Simulation summary

r²SCAN+rVV10 predicts that the (111) surface of CaBi2Nb2O9 [Cmc21] has an E_surf of 1.11 J m-2. DFT-r2SCAN predicts that double perovskite Ba₂MnReO₆ has a volume per atom of 13.6 Å^3/atom. Boltzmann equation in r²SCAN predicts that BaZnOSe [P6₃mc] has an off-diagonal fraction κ_OD/κ_L at room temperature (BTE, r2SCAN) of 2.37 %, a max-to-min anisotropy ratio of the phonon thermal conductivity at room temperature from r²SCAN BTE calculations of 1.55, a smallest principal value of the lattice thermal conductivity tensor at room temperature from the Boltzmann transport equation with r²SCAN of 2.47 W/mK, a mean relative phonon linewidth at room temperature (BTE, r2SCAN) of 2.03 % and a lattice thermal conductivity (κ_xx + κ_yy + κ_zz)/3 at room temperature in r2SCAN of 3.4 W/mK. DFT-r2SCAN predicts that Ag₂SiSe₃ [P2₁/c] has a G of 14 GPa and a tensile modulus of 37 GPa. Experiment gives PbBi2Te4 (R-3m) a density of 7.93 g/cm³ (trigonal, X-ray density). r²SCAN+rVV10 predicts that rucklidgeite (PbBi₂Te₄) has a volumetric mass density of 7.78 g/cm3, a signed distance to the hull of all other phases (positive above) of -2 meV atom⁻¹ and a cohesive energy of 2.94 eV per atom. HSEsol gives AgZn₂GaS₄ [I4̄2m] a formation energy of -0.80 eV per atom. DFT-HSE06 predicts that LaVN₃ [P1] has a calculated electronic band gap of 1.62 eV. DFT-r2SCAN gives BaMg₂(AsO₄)₂ [R3̄] a lattice thermal conductivity along the most conductive direction at room temperature (BTE, r2SCAN) of 4.25 W/mK. r²SCAN+rVV10 gives a (1 0 2)-oriented surface of Ag₂BeSnS₄ [I4̄2m] an E_surf of 0.63 J m-2. Boltzmann equation in r²SCAN predicts that Cr₄SnSe₈ [F4̄3m] has an off-diagonal fraction κ_OD/κ_L at room temperature (BTE, r2SCAN) of 2.33 % and a mean relative phonon linewidth at room temperature (BTE, r2SCAN) of 0.88 %. r²SCAN+rVV10 predicts that AgInSnSe₄ [I4̄] has a volumetric mass density of 5.49 g/cm3, a signed distance to the hull of all other phases (positive above) of 16 meV atom⁻¹ and a cohesive energy of 3.33 eV per atom. Boltzmann equation in r²SCAN+rVV10 predicts that HgIn₂GeAs₄ [I4̄2m] (remark: without scattering by electrons; metallic, and in good metals electrons carry most of the heat; the lattice part leaves out scattering by electrons, so may be too high) has a max-to-min anisotropy ratio of the phonon thermal conductivity at room temperature from r²SCAN BTE calculations of 1.05, a smallest principal value of the lattice thermal conductivity tensor at room temperature from the Boltzmann transport equation with r²SCAN of 3.40 W/mK and an average κ_lat (r2SCAN+vdW, 300 K) of 3.52 W/mK. Boltzmann equation in r²SCAN gives CuInCr₄Te₈ [F4̄3m] an off-diagonal fraction κ_OD/κ_L at room temperature (BTE, r2SCAN) of 3.00 % and a mean relative phonon linewidth at room temperature (BTE, r2SCAN) of 1.00 %. DFT-r2SCAN gives C15 CaNi2 [Fd-3m] a volumetric mass density of 5.80 g/cm3, a signed distance to the hull of all other phases (positive above) of -4 meV atom⁻¹, a cohesive energy of 3.92 eV per atom and a DOS at E_F of 0.74 per eV per atom. r²SCAN+rVV10 gives SrGa₂P₂ [R3̄m] a B_0 of 69 GPa. r²SCAN, with independent particles predicts that fcc cobalt metal has an optical constant k of the film at 365 nm of 3.48 and an index of refraction of the film at 365 nm of 2.31. DFT-HSE06 gives K₂Zn₃O₄ [C2/c] a calculated electronic band gap of 3.12 eV. DFT-HSE06 predicts that PbHfS₃ [Pnma] has a calculated lowest direct bandgap of 2.17 eV. DFT-r2SCAN gives Mn₂Ga₅ [P4/mbm] an a* minus b* in the CIE L*a*b* colour space of -6.6. DFT-r2SCAN predicts that Dy₃GaS₆ [Cmc2₁] has a formation energy of -2.02 eV per atom. Boltzmann equation in r²SCAN, with Cu's mass set to 24.3 predicts that chalcopyrite copper aluminium disulphide [I4̄2d] (temperature: 300, grain: 20, mass of: Cu, mass: 24.3) has a directionally averaged κ_L at room temperature from the r2SCAN phonon BTE with one element's mass altered of 14.36 W/mK, a largest eigenvalue of κ_lat (r2SCAN, phonon BTE, T = 300 K, one element's mass altered) of 14.96 W/mK, a lowest directional κ_L at room temperature (r2SCAN, phonon BTE, mass of one element altered) of 14.06 W/mK, a r2SCAN-BTE phonon thermal conductivity anisotropy factor (highest/lowest direction) at room temperature after changing the atomic mass of one element of 1.06, a direction-averaged κ_L at room temperature without isotope scattering (r2SCAN phonon BTE, modified atomic mass for one element) of 14.42 W/mK and an average phonon linewidth-to-frequency ratio at room temperature from the r2SCAN Boltzmann transport equation with the mass of one element modified of 1.75 %. DFT-r2SCAN predicts that a (1 1 1)-oriented surface of NpPd₃ [Pm3̄m] has an E_surf of 1.41 J m-2. r²SCAN, intrinsic part, bands filled at 300 K gives W₂OsB₂ [Pnnm] an unconventional spin Hall conductivity (r²SCAN, spin polarisation along the spin flow) of 356 ħ/e S/cm and an intrinsic spin Hall conductivity calculated with r²SCAN of -277 ħ/e S/cm. DFT-r2SCAN gives Zr₆RuO [P1̄] a volume per atom of 19.2 Å^3/atom.